Calculated properties

β-Si3N4 [P63/m], interstitial H, net spin 0 μB at charge +1 and 1 μB at charge 0, in a metastable form at charge +1
functional: r²SCAN
remark: a lower electronic state was found; one charge is never the lowest (negative U); one vibration describes it poorly; such values missed their lab check
HR factor, q = +1, starting at the q = 0 geometry: 12
effective vibrational energy ħΩ of the charge +1 state along the +1/0 configuration coordinate: 339 meV
effective vibrational energy ħΩ of the charge 0 state along the +1/0 configuration coordinate: 65 meV

alpha-quartz SiO₂, Irᵢ center, overall spin moment 0 μB when the defect charge is -1, 1 μB when it is -2, metastable arrangement when it is -2
functional: DD-r2SCAN
remark: one vibration describes it poorly; from an extrapolated curve; such values missed their lab check
HR factor, q = -2, starting at the q = -1 geometry: 110

wurtzite AlN [P6₃mc, No. 186], Si_{N} center, overall spin moment 1 μB when the defect charge is +4, 2 μB when it is +3
functional: r²SCAN
remark: it has rearranged away from the named sites; one charge is never the lowest (negative U); a lower electronic state was found; an unsure charge correction; one vibration describes it poorly; such values missed their lab check
HR factor, q = +4, starting at the q = +3 geometry: 23
effective vibrational energy ħΩ of the charge +4 state along the +4/+3 configuration coordinate: 41 meV
HR factor, q = +3, starting at the q = +4 geometry: 54
effective vibrational energy ħΩ of the charge +3 state along the +4/+3 configuration coordinate: 34 meV
FWHM at 0 K of the luminescence from electron capture by a centre of charge +4: 0.48 eV

diamond-cubic Ge [Fd3̄m, No. 227], Geᵢ center, overall spin moment 0 μB when the defect charge is +2, 1 μB when it is +1
functional: r²SCAN
remark: one charge is never the lowest (negative U); one vibration describes it poorly; one charge would lose its carrier to a band; from an extrapolated curve; such values missed their lab check
HR factor, q = +1, starting at the q = +2 geometry: 45